Calculations on cubic KNa3H4 (potassium sodium hydride) [Pm-3m, #221] with PBEsol+D3 yield a shear modulus (Hill average) of 16.06 GPa, a Young's modulus (Hill average) of 37.80 GPa, an energy of mixing from NaH and KH in the Fm-3m structure of 49.14 meV/atom, a Poisson's ratio (Hill average) of 0.177, a longitudinal speed of sound in a polycrystal of 5.274 km/s and a transverse speed of sound in a polycrystal of 3.305 km/s.